fluorinated (1̄11) facet of m-HfO₂ (θ_F = 18.3 nm⁻²), C atom (bonded to H and 2 C; one of 3 alike) of intact adsorbed pyridine, areal coverage of 0.76 per square nanometer | HSE06 ΔSCF on r2SCAN+rVV10 geometries (remark: not checked against measurements; the surface is metastable, as it has a lower form; a bond of the surface opens) | core-level C 1s binding-energy shift (relative to C bonded to H and 2 C in gaseous pyridine, 1.39 and 1.39 Å from its heavy neighbours) 0.71 eV
bare Ru(0001), C atom (bonded to 2 C and S, and to Ru of the surface) of intact adsorbed PhSH, coverage 0.99 per nm² | r2SCAN ΔSCF on r2SCAN+rVV10 geometries (remark: not checked against measurements; at best metastable, as a reacted form is lower) | core-level C 1s binding-energy shift (relative to C bonded to 2 C and S in gaseous PhSH, after adding the adsorbate-free surface's work function) -1.08 eV | initial-state part of the C 1s shift (relative to C bonded to 2 C and S in gaseous PhSH, after adding the adsorbate-free surface's work function) 1.73 eV | final-state (screening) part of the C 1s shift (relative to C bonded to 2 C and S in gaseous PhSH, after adding the adsorbate-free surface's work function) -2.81 eV
CH₃-functionalized a-SiO₂ with 4.1 Si-CH₃ sites per nm², C atom (in a molecule with no bond to the surface; bonded to 3 H and C; 3.5 Å above the adsorbate-free surface's top heavy atom; one of 2 alike) of intact adsorbed (3-aminopropyl)triethoxysilane, areal coverage of 0.69 per square nanometer | r2SCAN ΔSCF on r2SCAN+rVV10 geometries (remark: not checked against measurements; one small patch, and a learned potential made the glass) | core-level C 1s binding-energy shift (relative to C bonded to 3 H and C in gaseous APTES) -0.08 eV | initial-state part of the C 1s shift (relative to C bonded to 3 H and C in gaseous APTES) 0.40 eV | final-state (screening) part of the C 1s shift (relative to C bonded to 3 H and C in gaseous APTES) -0.48 eV
hydroxylated monoclinic ZrO₂(1̄11) surface (4.5 bridging OH/nm²), C atom (in C6H4N3; bonded to H and 2 C; one of 4 alike) of reacted benzotriazole (split into C6H4N3 (on Zr) and H (on O)), areal coverage of 0.75 per square nanometer | r2SCAN ΔSCF on r2SCAN+rVV10 geometries (remark: not checked against measurements; other products may be lower) | core-level C 1s binding-energy shift (relative to C bonded to H and 2 C in gaseous benzotriazole, 1.38 and 1.41 Å from its heavy neighbours) -0.85 eV | initial-state part of the C 1s shift (relative to C bonded to H and 2 C in gaseous benzotriazole, 1.38 and 1.41 Å from its heavy neighbours) 0.18 eV | final-state (screening) part of the C 1s shift (relative to C bonded to H and 2 C in gaseous benzotriazole, 1.38 and 1.41 Å from its heavy neighbours) -1.03 eV
Al₂O₃ (amorphous, 7.2 surface OH per nm²), C atom (bonded to 3 H and C; C-C 1.48 Å) of intact adsorbed acetone, areal coverage of 0.90 per square nanometer | PBEsol ΔSCF on r2SCAN+rVV10 geometries (remark: not checked against measurements; one small patch, and a learned potential made the glass; the surface is metastable, as it has a lower form) | core-level C 1s binding-energy shift (relative to C bonded to 3 H and C in gaseous acetone) -0.51 eV
W(110) (clean surface), C atom (bonded to H, 2 C and Ru; C-C 1.41 to 1.43 Å, C-Ru 2.32 Å; one of 2 alike) of intact adsorbed Ru(EtCp)2, areal coverage of 0.88 per square nanometer | PBEsol ΔSCF on r2SCAN+rVV10 geometries (remark: not checked against measurements; partly dissociated, with a bond stretched by over 18%) | carbon 1s core-electron binding energy plus the adsorbate-free surface's work function, relative to C bonded to H, 2 C and Ru in gas-phase bis(ethylcyclopentadienyl)ruthenium(II) (1.43, 1.43 and 2.18 Å from its heavy neighbours) -0.34 eV
4H-SiC(0001) surface with one OH bonded to each topmost Si atom, C atom (in C3H9Si; bonded to 3 H and Si; one of 3 alike) of the adsorbed product of the step O-H* + SiMe3(NMe2) → O-SiMe3* + HNMe2, areal coverage of 1.02 per square nanometer | HSE06 ΔSCF on r2SCAN+rVV10 geometries (remark: not checked against measurements; an idealized termination; the product may have lower forms) | C 1s core-electron binding energy (CEBE) relative to that of C with 3 H and one Si as bonded neighbours in the free Me3SiNMe2 molecule -0.76 eV
bare RuAl (110) substrate, C atom (in C8H12Pt; bonded to H and 2 C, and to Ru of the surface; C-C 1.46 to 1.47 Å, C-surface Ru 2.33 Å) of reacted Pt(MeCp)Me3 (split into C8H12Pt (on Al and Ru), CH3 (on Al and Ru) and H (on Ru)), areal coverage of 1.00 per square nanometer | RPBE ΔSCF on r2SCAN+rVV10 geometries (remark: not checked against measurements; other products may be lower) | core-level C 1s binding-energy shift (relative to C bonded to H, 2 C and Pt in gaseous Pt(MeCp)Me3, 1.41, 1.43 and 2.33 Å from its heavy neighbours, after adding the adsorbate-free surface's work function) -1.90 eV